Compound  System  Functional  Remark  Result
AlN(10-10), with one NH2 on each top Al and one H on each top N  etch step *Al + *NH2 + HBr(g) → *Al-Br + NH3(g) (HBr turning NH2 into NH3), 0.93 nm² cell  r2SCAN+rVV10  -  slab HOMO energy vs. vacuum before the reaction step -5.28 eV; E<sub>LUMO</sub> (slab, before reaction, vs. vacuum) -1.14 eV; vacuum-referenced energy of the slab's highest occupied state after reaction and desorption of any volatile product -5.66 eV; E<sub>LUMO</sub> of the reacted slab (E<sub>vac</sub> = 0, any gas product removed) -1.61 eV
amorphous SiO<sub>2</sub> film surface with an areal OH density of 4.1/nm²  reaction O-H* + SiMe2(tBu)(NMe2) → O-SiMe2(tBu)* + HNMe2 (SiMe2(tBu)(NMe2) = (tert-butyl)(dimethylamino)dimethylsilane), 1.45 nm² cell, gas at 10 Pa  transition-state theory on ωB97M-V//r2SCAN+rVV10  r2SCAN+rVV10 missed its lab check on sticking probabilities; a lower path may exist; one patch of a glass that a learned potential made; the slab has a lower form  Arrhenius activation energy at 250 °C, relative to the adsorbed state 0.77 eV; log10[k(250 °C)/s⁻¹] for the adsorbed precursor state reacting 4.6; common logarithm of the rate coefficient for the reverse process (per second) at 250 °C -1.9; log10 γ (γ = reaction probability per collision) at 250 °C -5.6